Simulation summary

DFT (r2SCAN) run on triclinic Al2In2Zn3CdAs4S4 (P1, no. 1) finished: binding energy of a hydrogen-like donor = 16.0 meV, orbital radius of a hydrogen-like donor = 41.4 Å, static permittivity that screens a point charge = 10.9
DFT (r2SCAN) run on NaAlGe2P4 (I-4) finished: binding energy of a hydrogen-like donor = 26.4 meV, orbital radius of a hydrogen-like donor = 23.1 Å, static permittivity that screens a point charge = 11.7